Calculated properties

DFT-HSE06 gives Ga vacancy (V_Ga) in an unsupported GaS monolayer (remark: not checked against measurements) an uncharged defect formation energy with solid gallium as the reservoir of 3.58 eV, a zero-charge formation energy in Ga-rich growth conditions of 3.58 eV and a zero-charge formation energy in S-rich growth conditions of 2.03 eV.

rev-vdW-DF2 gives Si substitutional at the Sn site of freestanding single-layer 1T-SnS2 (remark: not checked against measurements) a formation energy when neutral (from diamond-structure Si and α-Sn) of -0.09 eV.

r2SCAN+rVV10 gives the Ge_B–H_ad complex in free-standing monolayer h-BN (remark: depends on the cell's size; a lower bound, as the guest's own compounds aren't counted; not checked against measurements) a formation energy when neutral (B-rich, with Ge from diamond-structure Ge and H from H2 gas) of 3.50 eV and a formation energy when neutral (N-rich, with Ge from diamond-structure Ge and H from H2 gas) of 0.81 eV.

rev-vdW-DF2 predicts that Se-site H in free-standing GaSe single layer (remark: not checked against measurements) has a neutral defect formation energy referenced to H2 gas and solid Se of 2.83 eV.

DFT-HSE06 gives Ti_W + H adatom pair in a suspended 2H-WS2 monolayer (remark: the same atoms are lower as another defect; not checked against measurements) a formation energy when neutral (from hcp Ti, H2 gas and bcc W) of -0.04 eV.

rev-vdW-DF2 predicts that substitutional Nb on the S site in freestanding 2H-MoS2 monolayer (remark: not checked against measurements) has a formation energy in the neutral charge state (chemical potentials from bcc Nb and α-S) of 4.25 eV.

DFT-HSE06 gives the S adatom defect in free-standing monolayer TiS3 (remark: depends on the cell's size; not checked against measurements) an E_f^0 referenced to α-sulfur of 1.27 eV, a zero-charge formation energy in Ti-rich growth conditions of 2.76 eV and a zero-charge formation energy in S-rich growth conditions of 1.27 eV.

r2SCAN+rVV10 gives In-site Cd in free-standing InSe single layer (remark: not checked against measurements) a formation energy when neutral (from hcp Cd and solid In) of 1.08 eV.

r2SCAN+rVV10 predicts that F_P point defect in unsupported 1L black phosphorus (remark: not checked against measurements) has a formation energy when neutral (from F2 gas and black P) of -1.66 eV and a formation energy when neutral (with P from the monolayer itself and the rest from the elements) of -1.57 eV.

rev-vdW-DF2 predicts that substitutional Ir on the Mo site in freestanding 2H-MoTe2 monolayer (remark: a lower bound, as the guest's own compounds aren't counted; not checked against measurements) has a ΔEf, neutral charge state, Mo-rich, Ir supplied by fcc Ir of 1.71 eV and a ΔEf, neutral charge state, Te-rich, Ir supplied by fcc Ir of 1.18 eV.

DFT-HSE06 gives O atom adsorbed on the surface of a freestanding 1T-HfSe2 monolayer (remark: the same atoms are lower as another defect; not checked against measurements) an E_form (neutral, from O2 gas) of -0.63 eV.

rev-vdW-DF2 gives O_Se adjacent to V_Se in the same Se plane, free-standing 2H-MoSe2 single layer (remark: not checked against measurements) a neutral defect formation energy referenced to O2 gas and solid Se of 0.98 eV.